Compound  Space group  Case  Method  Remark  Result
Ca2Pd2Cu4P5  I4/mmm  -  hybrid DFT (HSE06)  -  DOS within ~0.4 eV of E_F 0.224 states/eV per atom
Al3Au2Y3  P-62m, hexagonal  -  DFT (PBEsol)  -  DOS within ~0.4 eV of E_F 0.617 states/eV per atom
Al5Ba5P  P-6m2, hexagonal  -  hybrid DFT (HSE06)  -  DOS within ~0.4 eV of E_F 0.294 states/eV per atom
antiperovskite InLa3N  -  -  DFT (PBEsol)  -  DOS within ~0.4 eV of E_F 0.557 states/eV per atom
TiPt8  I4/mmm  Li substituting for Pt (next to 11 Pt and 1 Ti), 4.17% Li  rev-vdW-DF2  -  DOS within ~0.4 eV of E_F 0.757 states/eV per atom
NiIr4  C2/m, monoclinic  Cu atom occupying an Ir lattice site (Cu_Ir), site fraction 1/24  SG4  -  DOS within ~0.4 eV of E_F 1.153 states/eV per atom
Y5S6  C2/m, monoclinic  -  MS1  -  DOS within ~0.4 eV of E_F 0.346 states/eV per atom
TaNb2WS8  Imm2  -  optPBE-vdW  -  DOS within ~0.4 eV of E_F 0.565 states/eV per atom
NiIr3La2  R-3m, rhombohedral  -  vdW-DF-C09  -  DOS within ~0.4 eV of E_F 0.699 states/eV per atom
ZnMn2C  R-3m, rhombohedral  -  hybrid DFT (HSE06)  -  DOS within ~0.4 eV of E_F 0.308 states/eV per atom; near-E_F spin polarization -17.94 %; maximum site-projected spin moment 3.151 μ_B
Ni9Ti2Sb  P4/mmm, tetragonal  Si atom occupying a Sb lattice site (Si_Sb), site fraction 1/4  DFT (LDA)  -  DOS within ~0.4 eV of E_F 0.458 states/eV per atom
SnAuSb  P3m1, trigonal  neutral vacancy on the Au sublattice (V_Au), 27-atom host supercell  DFT (r2SCAN)  -  DOS within ~0.4 eV of E_F 0.510 states/eV per atom
Sb8Te3  R-3m  -  r2SCAN+D3(BJ)  -  DOS within ~0.4 eV of E_F 0.179 states/eV per atom
Ni7RhYMg3  Cm, monoclinic  Cd atom occupying a Mg lattice site (Cd_Mg) (next to 1 Mg, 9 Ni, 3 Rh and 3 Y), site fraction 1/9  DFT (PBEsol)  -  DOS within ~0.4 eV of E_F 0.939 states/eV per atom
AlPt2  Fm-3m, cubic  Pd atom occupying a Pt lattice site (Pd_Pt), site fraction 1/16  DFT (r2SCAN)  -  DOS within ~0.4 eV of E_F 0.278 states/eV per atom
La2CoGe2  C2/m  -  DFT (PBEsol)  -  DOS within ~0.4 eV of E_F 0.835 states/eV per atom
GaRhY  Pnma, orthorhombic  -  DFT (r2SCAN)  -  DOS within ~0.4 eV of E_F 0.563 states/eV per atom
Pd3Se2  R32, rhombohedral  neutral antisite Pd on the Se sublattice (Pd_Se), 45-atom host supercell  DFT (PBEsol)  -  DOS within ~0.4 eV of E_F 0.493 states/eV per atom
AgCu2Sn3  R-3c, rhombohedral  -  HSEsol  -  DOS within ~0.4 eV of E_F 0.287 states/eV per atom; enthalpy of mixing ΔH_mix from the P63/mmc end members SnCu and SnAg 22.30 meV per atom
filled skutterudite SnCo4Sb12  -  -  DFT (PBEsol)  -  DOS within ~0.4 eV of E_F 0.357 states/eV per atom
monoclinic Nb6C5  -  Hf atom occupying a Nb lattice site (Hf_Nb) (site 1 of 2), site fraction 1/18  DFT (PBEsol)  -  DOS within ~0.4 eV of E_F 0.325 states/eV per atom
Zn4AgCa2Ge3  P-4m2, tetragonal  neutral vacancy on the Ge sublattice (V_Ge) (5-fold site), 30-atom host supercell  HSE03  -  DOS within ~0.4 eV of E_F 0.219 states/eV per atom
Bi4SnLa8Te3  R-3m, rhombohedral  Mo atom occupying a Bi lattice site (Mo_Bi) (site 1 of 2), site fraction 1/8  hybrid DFT (HSE06)  -  DOS within ~0.4 eV of E_F 0.309 states/eV per atom
LaScNi2Sn2  C2/m  neutral C interstitial, 24-atom cell  DFT (r2SCAN)  -  DOS within ~0.4 eV of E_F 0.530 states/eV per atom
Au2MgSrGe2  C2/m, monoclinic  -  DFT (LDA)  doubtful  DOS within ~0.4 eV of E_F 0.377 states/eV per atom
NiCu8  I4/mmm  -  DFT (r2SCAN)  -  DOS within ~0.4 eV of E_F 0.357 states/eV per atom
Mg3TaIr4  P4/mmm  Fe substituting for Ir, 1 in 16  DFT (r2SCAN)  -  DOS within ~0.4 eV of E_F 0.286 states/eV per atom; near-E_F spin polarization -16.08 %; net spin magnetisation per cell 1.757 μ_B; maximum site-projected spin moment 2.301 μ_B
Fe2Mn4GeSi  P-4m2, tetragonal  neutral antisite Ge on the Mn sublattice (Ge_Mn) (site 1 of 3), 32-atom host supercell  optPBE-vdW  doubtful  DOS within ~0.4 eV of E_F 0.796 states/eV per atom; near-E_F spin polarization 68.62 %; net spin magnetisation per cell 13.12 μ_B; maximum site-projected spin moment 2.766 μ_B
Cu2UGe2  I4/mmm, tetragonal  Y atom occupying a U lattice site (Y_U), site fraction 1/5  PBEsol+SOC  -  DOS within ~0.4 eV of E_F 1.051 states/eV per atom; net spin magnetisation per cell 8.594 μ_B; maximum site-projected spin moment 1.890 μ_B; largest absolute orbital contribution to an atom's magnetic moment 2.592 μ_B
NiAs-type aluminium phosphide  -  Ir atom occupying an Al lattice site (Ir_Al), doped with 2.78% iridium  DFT (r2SCAN)  doubtful  DOS within ~0.4 eV of E_F 0.164 states/eV per atom
Ge3Si7C2  Cm, monoclinic  B atom occupying a C lattice site (B_C) (next to 2 Ge and 2 Si), site fraction 1/6  r2SCAN+SOC  -  DOS within ~0.4 eV of E_F 0.083 states/eV per atom
rock-salt indium(III) phosphide  Fm-3m, cubic  Te atom occupying a P lattice site (Te_P), site fraction 1/27  r2SCAN+rVV10+SOC  doubtful  DOS within ~0.4 eV of E_F 0.372 states/eV per atom